Simulation summary

Task: estimate the r2SCAN+rVV10 result for the removal of one surface atom as IrO2(g) on iridium (111) surface, bare before adsorption, with 7.9 × 10¹⁴ O atoms/cm² adsorbed (0.76 nm² supercell) (remark: not checked against measurements; an upper bound).
Answer: minimum removal energy over the sites sampled, any ligands coming from the surface 6.52 eV

Task: estimate the rev-vdW-DF2//r2SCAN+rVV10 result for the removal of one surface atom as SiI4(g) on I adsorbed on clean Si(111)-2×2 (adatom and rest-atom structure), 11.7 atoms/nm² (1.53 nm² supercell) (remark: not checked against measurements; a rebuilt layer, which a real surface needn't reach; an upper bound).
Answer: minimum removal energy over the sites sampled, any ligands coming from the surface 1.51 eV

Q: What does rev-vdW-DF2//r2SCAN+rVV10 give for the removal of one surface atom as GeCl(g) on Ge(111)–Cl (one Cl per surface Ge) after uptake of 7.2 O per nm² (1.25 nm² supercell) (remark: not checked against measurements; a rebuilt layer, which a real surface needn't reach; an upper bound)?
A: The minimum removal energy over the sites sampled, any ligands coming from the surface is 4.22 eV.

Task: estimate the RPBE//r2SCAN+rVV10 result for the removal of one surface atom as CH2(g) on diamond(100)-(2×1) whose dimer atoms each carry one H, with 2.0 HCl adsorbed per nm² (1.01 nm² supercell) (remark: not checked against measurements; a rebuilt layer, which a real surface needn't reach; an upper bound).
Answer: minimum removal energy over the sites sampled, any ligands coming from the surface 5.07 eV